Calculated properties

According to PET-OMat-S (machine-learned potential), ordered Rb0.5K2.5P [P3m1] has a cell volume per atom of 37.2 A^3/atom.
According to PET-OMat-S (machine-learned potential), WCu7 [Fm-3m] has a speed of sound (longitudinal, polycrystalline) of 4.508 km/s, a polycrystalline shear wave velocity of 1.990 km/s and a Debye characteristic temperature from elastic data of 287.1 K.
At the PET-OMat-S (machine-learned potential) level, PdCo2Sn4 [R-3m] shows a polycrystalline shear modulus in the Voigt-Reuss-Hill approximation of 40.74 GPa, a Hill Young's modulus E_H of 107.8 GPa, a C11 of 141.2 GPa, a C12 of 89.49 GPa, a C13 of 73.35 GPa and a C33 of 158.7 GPa.
According to r2SCAN, ZrPt2Ni [I4/mmm] has an E_form of -0.88 eV per atom.
According to r2SCAN, CaAuAs [P-6m2] (under uniaxial strain of +2.4% in the [1-100] direction) has a cell volume per atom of 23.0 A^3/atom.
According to HSE06, NbV3Mo2Si2 [Pmm2] (under uniaxial strain of +0.5% in the [010] direction) has a D(E) averaged from about 0.2 eV below to about 0.2 eV above E_F of 0.307 states/eV per atom, an energy difference ΔE with respect to the unstrained lattice of 0.424 meV atom⁻¹ and a uniaxial stress (tension positive) of 1.940 GPa.
According to r2SCAN, Ti6Al3C2N [P6_322] ((0001) in-plane biaxial strain of -0.75%) has a perpendicular strain ε_⊥ along the (0001) normal of 0.418 %.
At the rVV10 level, GaAl2B5N8 [P3m1] shows a theoretical bandgap of 0.00 eV.
At the r2SCAN level, Zr6C [P-31m] shows an E_form of -0.27 eV per atom.
At the PBE0 level, MgPb3Sn2Te6 [P3m1] shows a theoretical bandgap of 1.32 eV.
According to LDA, Zr4MoN4 [I4/m] (+1.5% biaxial (001) strain at constant perpendicular cell length) has a D(E) averaged from about 0.2 eV below to about 0.2 eV above E_F of 0.286 states/eV per atom.
At the WC level, AuSb3O6 [P2/m] (5 GPa) shows a CBM effective mass of 1.09 mₑ.
According to PET-OMat-S (machine-learned potential), Pd7PbP2 [I4/mmm] ((001) in-plane biaxial strain of -2.4%) has a cell volume per atom of 15.9 A^3/atom.
According to MS2, MgSnF6 [P4/mmm] (P4/mmm order with 67% unlike pairs) (remark: doubtful: it includes the strain energy of another functional's geometry) has a total energy with respect to the Fm-3m-ordered phase of 78.91 meV atom⁻¹.
At the MEAM (force field) level, MnCo2Ni8 [C2/m] shows a cell volume per atom of 11.1 A^3/atom.
At the PBEsol level, Zr2Ti3Ge4 [P2_1/c] (4 GPa) shows a D(E) averaged from about 0.4 eV below to about 0.4 eV above E_F of 0.595 states/eV per atom.